DFT results

When a sheet of Zr2TiPdTe8 is calculated with LDA, the calculated gap between filled and empty levels is 0.000 eV.

We ran SG4 on a neutral Mg-site vacancy (V_Mg) (4-fold site) in Sr-Mg-Sn compound SrMg2Sn2 (#129) (30-atom cell, chemical potentials of the pure elements) (remark: doubtful: it includes the strain energy of another functional's geometry) and found that its defect formation energy is 1.74 eV.

When a (110)-oriented film of Ir-In compound IrIn2 (roughly 9 Å in thickness, outermost In sites occupied by Mg) is calculated with r2SCAN, the calculated band gap is 0.00 eV.

When Cd2ZnLi3Rb3S6 (#22) is calculated with PBEsol, the energy of formation is -1.10 eV per atom.

We ran vdW-DF2 on the (001) surface of TaRhP (Pnma) (3.6 Å film) and found that its work function is 4.31 eV.

When a (110)-oriented surface of Ti-Ru-Ga compound Ti4Ru5Ga (#123) (film thickness 4.3 Å) is calculated with PBEsol, the density of states within about 0.2 eV of the Fermi level is 1.112 states/eV per atom.

We ran mBJ on AlGa3N3P (Pm) and found that its hole mass (harmonic mean over directions) is 0.486 m_e.

When Ba substituting for Rb (next to 3 Cu, 4 K, 4 Rb and 3 Sb) in Rb3K2CuSb2 (R-3m) (1 in 12) is calculated with HSE06, the calculated widest gap near the Fermi level is 1.242 eV and the calculated gap between filled and empty levels is 0.000 eV.

When In2MnTeO8 (Cmmm) is calculated with r2SCAN, the largest spin moment on one atom is 2.642 μB.

When TaZr5Hf2ON7 (#1) (middle one of the dopant pairs) is calculated with r2SCAN (remark: doubtful: the reference from which the result counts may be unsound), the interaction energy of the pair (negative for attraction) is 0.162 eV.

When an ultrathin sheet of HfZrVS6 (hafnium zirconium vanadium sulfide) (#8) (N = 2 layers) is calculated with HSE06+D3(BJ) (remark: doubtful), the electron affinity is 5.78 eV.

When La2BiO2 (lanthanum bismuth oxide) (#139) is calculated with MS1, the density of states within about 0.4 eV of the Fermi level is 0.164 states/eV per atom.

When Ta-site Zr (Zr_Ta) in Ta-W compound TaW7 (#200) (1 out of 8) is calculated with OFR2 (remark: doubtful: it includes the strain energy of another functional's geometry), the substitution energy is 1.11 eV.

We ran MACE-MPA-0 (machine-learned potential) on a (110)-oriented surface of AcOH (#216) (film thickness 4.1 Å) and found that its surface energy is 0.61 J/m².

When the Mg-Au-Ag-Zn compound Mg2Au4AgZn (#123) is calculated with r2SCAN, the density of states within about 0.4 eV of the Fermi level is 0.261 states/eV per atom.

We ran GAM on the Sc-Sn-Bi compound Sc8SnBi3 (#107) (remark: doubtful: it includes the strain energy of another functional's geometry) and found that its energy of formation is -0.29 eV per atom.

We ran r2SCAN on CaAcOsO6 (P312) and found that its density of states within about 0.4 eV of the Fermi level is 0.407 states/eV per atom, its spin polarisation near the Fermi level is 80.87 % and its largest spin moment on one atom is 0.536 μB.

We ran r2SCAN on a (010)-oriented surface of TaSi2C3 (#36) (film thickness 8.5 Å) and found that its surface energy is 2.29 J/m².

When Sn2Pb4S2Te3Se (#38) is calculated with r2SCAN, the hole mass (harmonic mean over directions) is 0.264 m_e.

When neutral Ta on the W site (Ta_W) (site 2 of 3) in W3TaS2Se6 (#156) (36-atom supercell) is calculated with r2SCAN+D3(BJ), the density of states within about 0.4 eV of the Fermi level is 0.278 states/eV per atom.

When thortveitite-type indium pyrosilicate is calculated with WC, the calculated widest gap near the Fermi level is 2.932 eV and the calculated gap between filled and empty levels is 2.932 eV.

When Fe-site Cu (Cu_Fe) in Ru-Fe-Al compound Ru2FeAl (#166) (1 out of 8) is calculated with PBEsol, the lattice constant a is 4.172 Å, the lattice constant c is 10.22 Å, the mean distance from the doped site to its 8 nearest neighbours is 2.578 Å and the change in volume per atom is -0.068 %.

When Li substituting for V (12-fold site) in V5Se4 (I4/m) (1 in 15) is calculated with r2SCAN, the density of states within about 0.4 eV of the Fermi level is 0.745 states/eV per atom.

When a (0001)-oriented surface of Rh-Al compound RhAl3 (#194) (film thickness 7.7 Å) is calculated with PBEsol+DMFT, the largest lasting moment of a d shell in the paramagnet is 0.040 μB, the largest instantaneous moment of a d shell is 1.120 μB and the mass enhancement of the quasiparticles is 1.025.

When a (100) film of YbRu2Si2 (about 8 Å thick, with Co for the outermost Ru) is calculated with HSE06, the net moment is 0.24 μB per atom.

We ran HSE12s on a neutral As vacancy in Ga4AsBi3 (P-43m) (32-atom cell) and found that its density of states within about 0.4 eV of the Fermi level is 0.355 states/eV per atom.

We ran PBEsol on the (100) surface of SrPdZnGe2 (I-4m2) (4.3 Å film) and found that its surface energy is 0.98 J/m².

When a neutral Ta-on-V antisite (site 3 of 3) in VTaC2 (P4mm) (48-atom cell) is calculated with vdW-DF3-opt1, the density of states within about 0.4 eV of the Fermi level is 0.454 states/eV per atom.

When SrCs2Ge2Se4 (#12) is calculated with revTPSS, the hole mass (harmonic mean over directions) is 0.566 m_e.

When Cs2KNa3I6 (Cm) is calculated with MACE-MPA-0 (machine-learned potential), the bulk modulus is 11 GPa.

When a neutral Ga-site vacancy (V_Ga) in La-Ga-Sn compound La2Ga2Sn (#127) (30-atom cell, chemical potentials of the pure elements) is calculated with r2SCAN, the defect formation energy is 1.22 eV.

We ran HISS on Cu-site Re (Re_Cu) in L12 CuAu3 (1 out of 8) and found that its density of states within about 0.4 eV of the Fermi level is 0.321 states/eV per atom.